Computed values

cadmium iodide, sheet by PBE (remark: doubtful) => hole conductivity effective mass (directional harmonic mean) 0.672 m0
Sn2ZrTiO6 in Pmm2, +3% uniaxial strain along [001] by PBE (remark: doubtful) => hole conductivity effective mass (directional harmonic mean) 0.577 m0
hexagonal AlInO<sub>3</sub> in P6<sub>3</sub>/mmc, +1.5% biaxial strain parallel to (0001) by r²SCAN => hole conductivity effective mass (directional harmonic mean) 1.426 m0, strain-induced change in total energy 4.818 meV per atom, mean in-plane stress σ<sub>∥</sub> (positive = tensile) 4.833 GPa
tetragonal ZnSrPF in P4/nmm by TPSS => hole conductivity effective mass (directional harmonic mean) 0.451 m0
GaAlN2 in P3m1, +3% biaxial strain in the (0001) plane, other dimensions held by r²SCAN => hole conductivity effective mass (directional harmonic mean) 0.616 m0
monoclinic Al<sub>4</sub>Te<sub>2</sub>SeS in Pm, +0.5% biaxial strain parallel to (100) by PBE => hole conductivity effective mass (directional harmonic mean) 1.466 m0, strain-induced change in total energy 0.196 meV per atom, mean in-plane stress σ<sub>∥</sub> (positive = tensile) 0.236 GPa
rhombohedral Al<sub>2</sub>In<sub>3</sub>N<sub>5</sub> in R3m by r²SCAN => hole conductivity effective mass (directional harmonic mean) 0.364 m0
orthorhombic VCu<sub>3</sub>Se<sub>2</sub>S<sub>2</sub> in Cmm2, (010)-plane biaxial strain: +2.4%, cell clamped out of plane by PBE => hole conductivity effective mass (directional harmonic mean) 0.690 m0, strain-induced change in total energy 6.147 meV per atom, mean in-plane stress σ<sub>∥</sub> (positive = tensile) 1.983 GPa
SnF4 in I4/mmm, +1.6% biaxial strain in the (001) plane by SCAN => hole conductivity effective mass (directional harmonic mean) 3.236 m0
tin telluride, sheet by PBEsol (remark: doubtful) => hole conductivity effective mass (directional harmonic mean) 0.045 m0
CSi3O8 in P3m1 by PBEsol (remark: doubtful) => hole conductivity effective mass (directional harmonic mean) 1.341 m0
monoclinic Zr<sub>2</sub>Al<sub>2</sub>O<sub>7</sub> in C2/m, at p = 8 GPa by PBEsol => hole conductivity effective mass (directional harmonic mean) 1.576 m0
perovskite calcium titanate in Pnma, +2% biaxial strain parallel to (001) by PBEsol => hole conductivity effective mass (directional harmonic mean) 1.896 m0, strain-induced change in total energy 8.974 meV per atom, mean in-plane stress σ<sub>∥</sub> (positive = tensile) 6.434 GPa
trigonal Al<sub>3</sub>ScN<sub>4</sub> in P3m1, lattice fixed to that of GaAl<sub>3</sub>N<sub>4</sub> by r²SCAN => hole conductivity effective mass (directional harmonic mean) 1.256 m0
cubic Zr<sub>3</sub>PbO<sub>4</sub>F<sub>6</sub> in Fm-3m, at p = 12 GPa by r2SCAN+rVV10 => hole conductivity effective mass (directional harmonic mean) 0.807 m0
trigonal ZnMgO<sub>2</sub> in P3m1, -1.5% biaxial strain parallel to (0001) by PBE => hole conductivity effective mass (directional harmonic mean) 1.024 m0
cubic mercuric sulfate in F-43m by PBE (remark: doubtful) => hole conductivity effective mass (directional harmonic mean) 7.180 m0
monoclinic germanium dioxide in C2/c, +0.8% biaxial strain parallel to (001) by PBE (remark: doubtful) => hole conductivity effective mass (directional harmonic mean) 6.628 m0
KAg2PS4 in I-42m, at 4 GPa by PBEsol+D3 => hole conductivity effective mass (directional harmonic mean) 0.372 m0
BaCeO2F2 in R3m, +1% biaxial strain in the (10-10) plane by PBE (remark: doubtful) => hole conductivity effective mass (directional harmonic mean) 8.890 m0
ScGaAl2N4 in P3m1 by LDA => hole conductivity effective mass (directional harmonic mean) 0.910 m0
ZrO2 in Pbcn, on the lattice of TiO2 by PW91 (remark: doubtful) => hole conductivity effective mass (directional harmonic mean) 1.107 m0
tetragonal Ta<sub>2</sub>BaLi<sub>2</sub>O<sub>7</sub> in I4/mmm, uniaxially strained by -1.5% along [110] by vdW-DF-cx => hole conductivity effective mass (directional harmonic mean) 1.341 m0
monoclinic magnesium titanate in Cm by r²SCAN => hole conductivity effective mass (directional harmonic mean) 1.651 m0
orthorhombic GeSiO<sub>4</sub> in C222<sub>1</sub>, uniaxially strained by -1% along [001] by GLLB-SC => hole conductivity effective mass (directional harmonic mean) 2.639 m0
zhangpeishanite (BaFCl) by r2SCAN+D4 => hole conductivity effective mass (directional harmonic mean) 1.577 m0
rhombohedral AlGa<sub>4</sub>P<sub>5</sub> in R3m by r²SCAN => hole conductivity effective mass (directional harmonic mean) 0.252 m0
hexagonal AlGaY<sub>2</sub>O<sub>6</sub> in P-6m2 by PBEsol => hole conductivity effective mass (directional harmonic mean) 1.152 m0, polycrystalline shear modulus in the Voigt-Reuss-Hill approximation 79.93 GPa, Young's modulus (Voigt–Reuss–Hill average) 208.7 GPa, elastic tensor component C<sub>11</sub> 257.1 GPa, elastic tensor component C<sub>12</sub> 122.2 GPa
monoclinic NbTaSb<sub>2</sub>O<sub>10</sub> in Pm, -1.2% biaxial strain parallel to (001) by vdW-DF-C09 (remark: doubtful) => hole conductivity effective mass (directional harmonic mean) 2.226 m0
Ba3Hf2TiO9 in P-3m1 by PBEsol (remark: doubtful) => hole conductivity effective mass (directional harmonic mean) 1.156 m0
In₈TeSSe₆ in No. 160, ε_biax = -3% in the (0001) plane, all other strains zero by r2SCAN+D3(BJ) => hole conductivity effective mass (directional harmonic mean) 0.270 m0
tetragonal Hf<sub>2</sub>SrBaO<sub>6</sub> in P4/mmm, (001)-plane biaxial strain: +1.6%, cell clamped out of plane by PBE (remark: doubtful) => hole conductivity effective mass (directional harmonic mean) 1.302 m0